Simulation summary

hexagonal close-packed osmium, +0.8% (0001) biaxial strain | PBEsol+SOC | electronic DOS in a window of about ±0.2 eV centered on the Fermi energy 0.614 states/eV per atom | average band velocity magnitude at E$_{F}$ 7.445 10⁵ m/s
hexagonal LaAuSn (P6$_{3}$mc, hexagonal), using the LaAuGe cell parameters | r²SCAN (remark: doubtful) | electronic DOS in a window of about ±0.2 eV centered on the Fermi energy 0.264 states/eV per atom
trigonal GaSbBP$_{3}$ (P3m1, trigonal), using the GaAlBP$_{3}$ cell parameters | PBE+D3 | electronic DOS in a window of about ±0.2 eV centered on the Fermi energy 0.494 states/eV per atom
trigonal NbWCN (P3m1, trigonal) | GGA-PBE | electronic DOS in a window of about ±0.2 eV centered on the Fermi energy 0.136 states/eV per atom
body-centered cubic silver | MS2 (remark: doubtful) | electronic DOS in a window of about ±0.2 eV centered on the Fermi energy 0.277 states/eV per atom
hexagonal titanium diboride | PBE+SOC | electronic DOS in a window of about ±0.2 eV centered on the Fermi energy 0.132 states/eV per atom
zvyagintsevite (Pd$_{3}$Pb) | LDA | electronic DOS in a window of about ±0.2 eV centered on the Fermi energy 0.311 states/eV per atom | average band velocity magnitude at E$_{F}$ 2.246 10⁵ m/s | shear modulus (VRH average) 58.61 GPa | Hill Young's modulus E$_{H}$ 158.3 GPa | second-order elastic constant C$_{11}$ 233.6 GPa | second-order elastic constant C$_{12}$ 148.8 GPa
Pt (Fm-3m) | GGA-PBEsol | electronic DOS in a window of about ±0.2 eV centered on the Fermi energy 1.776 states/eV per atom | average band velocity magnitude at E$_{F}$ 4.315 10⁵ m/s | shear modulus (VRH average) 66.72 GPa | Hill Young's modulus E$_{H}$ 185.8 GPa | second-order elastic constant C$_{11}$ 358.2 GPa | second-order elastic constant C$_{12}$ 253.5 GPa; vs observed: shear modulus 61.2 GPa (fcc), Young's modulus 168 GPa (isotropic), C11 346.7 GPa (single crystal, 300 K), C12 250.7 GPa (cubic, single crystal)
hexagonal Ni$_{3}$Cu$_{3}$Sn$_{2}$ (P$\bar{6}$m2, hexagonal) | AM05 | electronic DOS in a window of about ±0.2 eV centered on the Fermi energy 0.538 states/eV per atom
trigonal InAl$_{2}$P$_{2}$Sb (P3m1, trigonal), using the InAl$_{2}$P$_{2}$As cell parameters | revTPSS | electronic DOS in a window of about ±0.2 eV centered on the Fermi energy 0.162 states/eV per atom
tetragonal TiPdSi (P4/nmm, tetragonal) | GGA-PBEsol | electronic DOS in a window of about ±0.2 eV centered on the Fermi energy 0.727 states/eV per atom | Drude ħω_p (rms average over x, y and z) 5.075 eV | Drude plasma frequency for light polarized in the basal plane 5.848 eV | intraband plasma energy for polarisation parallel to the c axis 2.980 eV | ρ × λ (directional average) 9.379 10⁻¹⁶ Ω m² | basal-plane resistivity scaling figure of merit (ρ$_{0λ}$) 7.288 10⁻¹⁶ Ω m²
orthorhombic WNbC$_{2}$ (Pmm2, orthorhombic), using the WVC$_{2}$ cell parameters | r²SCAN | electronic DOS in a window of about ±0.2 eV centered on the Fermi energy 0.513 states/eV per atom | average band velocity magnitude at E$_{F}$ 4.217 10⁵ m/s | Drude ħω_p (rms average over x, y and z) 5.528 eV | ρ × λ (directional average) 8.281 10⁻¹⁶ Ω m²